Formula; Case; Method; Remark; log10 of the complex formation constant at 25 °C
solution equilibrium [Ce(HO2)(H2O)7]^3+ + HO2^- <=> [Ce(HO2)2(H2O)5]^2+ + 2 H2O with water as the solvent; ligand, in any protonation state: peroxide; LC-ωPBE-D3(BJ)/SMD//B3LYP-D4 with no outer waters; "the same calculation in ωB97M-V/SMD missed its lab check; the method's mean absolute error on like measurements is 8.8 log units"; 22.8